First-principles data

compound & space group & theory & remark & E$_{form}$ [eV per atom] \\
\hline
AgAuSn$_8$ & C222, #21 & LDA & doubtful: it includes the strain energy of another functional's geometry & -0.05 \\